DFT results

The (101) facet of Fe2Si (space group P4/mmm) (10.5 Å film) was studied in BEEF-vdW, where its WF equals 4.63 eV.
Within HSE06, the (10-10) facet of B8 AlP (12.4 Å film) (remark: doubtful) is found to have a WF of 5.95 eV.
Within r2SCAN+SOC, the (110) facet of YScCu2 (space group P4/mmm) (7.0 Å film) is found to have a WF of 3.30 eV.
The (110) facet of Ir3InAl2 (space group P4/mmm) (6.3 Å film) was studied in r2SCAN+rVV10, where its WF equals 4.97 eV.
The (001) surface of Ni2Cu (space group I41/amd) (20.9 Å film) was studied in HSE06 (remark: doubtful), where its WF equals 4.10 eV.
A film with its surfaces parallel to the (001) planes of MnSi2 (about 15 Å thick, with Au for the outermost Si) was studied in r2SCAN (remark: doubtful), where its WF equals 4.70 eV.
As substituting for Te (site 3 of 3) in a sheet of HfZr2Se3Te3 (1 in 9) was studied in r2SCAN (remark: doubtful), where its WF equals 5.49 eV.
Within PBEsol, the (101) facet of Nb5W4Al (space group P4/mmm) (9.5 Å film) is found to have a WF of 4.04 eV.
The (100) facet of Hf4VN4 (space group I4/m) (13.8 Å film) was studied in BEEF-vdW, where its WF equals 2.96 eV.
The (110) facet of ordered CoNiGe0.5Si1.5 (space group Fmm2) (8.8 Å film) was studied in HSE06 (remark: doubtful), where its WF equals 4.71 eV.
A sheet of In2GaV3C3Ge3 was studied in LDA (remark: doubtful), where its WF equals 4.29 eV.
The (110) facet of Ti4PdS8 (space group I-4m2) (9.9 Å film) was studied in LDA, where its WF equals 5.64 eV.
The (10-10) facet of PdSn (space group P63/mmc) (10.6 Å film) was studied in r2SCAN, where its WF equals 4.42 eV.
Within PBEsol, a (110) film of RhPt2Ni2Al5 (about 8 Å thick (on the ordered crystal's own axes), with Ir for the outermost Pt) is found to have a WF of 4.85 eV.
Within HSE06, the (010) facet of NbW2Mo3 (space group Cmmm) (9.5 Å film) is found to have a WF of 3.78 eV.
Within BLYP, the (100) surface of SrPd2Si2 (space group I4/mmm) (10.7 Å film) is found to have a WF of 3.43 eV.
Within PBEsol, the (001) facet of ZrCoGe (space group P4/nmm) (12.8 Å film) is found to have a WF of 3.13 eV.
The (110) surface of ZrPdIn2 (space group Cmcm) (8.1 Å film) was studied in HSE06, where its WF equals 3.45 eV.
A neutral Te vacancy (next to 2 Nb and 3 Te) in a sheet of NbGeTe4 (36-atom cell) was studied in rMS-RPBEl (remark: doubtful: the cells may differ in a second way, such as a distortion that only some of them made, so their differences needn't come from the stated change), where its WF equals 4.04 eV.
The (101) facet of Ta4RhCo (space group P4/mcc) (3.9 Å film) was studied in PBEsol, where its WF equals 4.21 eV.
Within r2SCAN+D3(BJ), the (110) facet of MgTiZn2 (space group Fm-3m) (6.7 Å film) is found to have a WF of 4.46 eV.
The (110) surface of Y2ZnIn (space group Fm-3m) (7.7 Å film) was studied in LDA, where its WF equals 3.92 eV.
Within r2SCAN, the (110) facet of MoFe4 (space group I4/m) (13.5 Å film) (remark: doubtful) is found to have a WF of 3.82 eV.
Within BEEF-vdW, the (110) facet of BaHg2 (space group Imma) (6.5 Å film) is found to have a WF of 3.07 eV.
Within optB88-vdW, the (10-11) surface of Pd3S2 (space group R32) (17.5 Å film) is found to have a WF of 4.94 eV.
The (001) facet of Sc2SbS (space group Pnma) (19.6 Å film) was studied in r2SCAN, where its WF equals 2.43 eV.
Within r2SCAN, the (100) facet of ScZr2Ni2 (space group P4/mbm) (7.3 Å film) is found to have a WF of 3.81 eV.
Within r2SCAN, the (11-20) facet of CoPtNiSi3 (space group R3m) (3.7 Å film) (remark: doubtful: the cells may differ in a second way, such as a distortion that only some of them made, so their differences needn't come from the stated change) is found to have a WF of 4.86 eV.
Within r2SCAN+D3(BJ), the (0001) surface of Cu (space group R-3m) (12.4 Å film) (remark: doubtful: the k-mesh, or the interpolation on it, may be too coarse) is found to have a WF of 4.97 eV. Measurements on Cu (Fm-3m) find a work function of 4.5 eV (approximate value).
The (11-20) surface of AuSb (space group R-3m) (6.1 Å film) was studied in HSE06, where its WF equals 4.68 eV.
Within r2SCAN, the (11-20) facet of Ba6Pd2Zn (space group P-31m) (11.8 Å film) is found to have a WF of 2.21 eV.
Within BEEF-vdW, the (100) facet of TiMnSb (space group Pnma) (13.4 Å film) (remark: doubtful) is found to have a WF of 3.83 eV.